When Ga1 Ti1 Zn1 (P6₃/mmc, hexagonal) is calculated with r2SCAN+D3(BJ)-ATM, the average DOS within approximately ±0.4 eV of the Fermi level is 0.409 states/eV per atom.
We ran hybrid DFT (HSE06) on Ca2Ga4SnGe (Cmmm) and found that its average DOS within approximately ±0.4 eV of the Fermi level is 0.339 states/eV per atom.
When Ta1 Ti1 W2 (P4/mmm, tetragonal) ((1,1) superlattice) is calculated with TM, the average DOS within approximately ±0.4 eV of the Fermi level is 1.171 states/eV per atom.
We ran WC on V2GaC (P63/mmc) and found that its average DOS within approximately ±0.4 eV of the Fermi level is 0.582 states/eV per atom.
When Ge2 Hf1 Ni2 Si2 Zr1 (Pmm2, orthorhombic) ((1,1) superlattice) is calculated with DFT (r2SCAN), the average DOS within approximately ±0.4 eV of the Fermi level is 0.594 states/eV per atom.
We ran TPSS on LaNb2Si2C (P4/mmm) and found that its average DOS within approximately ±0.4 eV of the Fermi level is 0.555 states/eV per atom.
We ran DFT (r2SCAN) on Ti2Co4CuRh (P4/mmm) (1 + 1 superlattice) (remark: doubtful) and found that its average DOS within approximately ±0.4 eV of the Fermi level is 0.534 states/eV per atom, its spin polarization near the Fermi level is -80.04 %, its Hill shear modulus is 92.98 GPa, its VRH Young's modulus is 239.0 GPa, its C11 is 283.1 GPa and its C12 is 172.6 GPa.
We ran hybrid DFT (HSE06) on Al1 Au1 Cu1 Sc4 Zn1 (R-3m, rhombohedral) ((2,2) superlattice) and found that its average DOS within approximately ±0.4 eV of the Fermi level is 0.512 states/eV per atom.
When Hf4C3S (Cmmm) is calculated with DFT (r2SCAN), the average DOS within approximately ±0.4 eV of the Fermi level is 0.232 states/eV per atom.
We ran mBEEF on Ni4 Sc1 Zn1 (F-43m, cubic) and found that its average DOS within approximately ±0.4 eV of the Fermi level is 0.661 states/eV per atom.
We ran DFT (PBEsol) on Ag1 Cu1 Ni4 Pb2 (P2₁/m, monoclinic) ((2,2) superlattice) and found that its average DOS within approximately ±0.4 eV of the Fermi level is 0.612 states/eV per atom.
We ran WC on Sr2FeCuO4 (Amm2) (1 + 1 superlattice) and found that its average DOS within approximately ±0.4 eV of the Fermi level is 0.376 states/eV per atom, its spin polarization near the Fermi level is -41.14 % and its maximum spin magnetic moment on a single atom is 3.063 μB.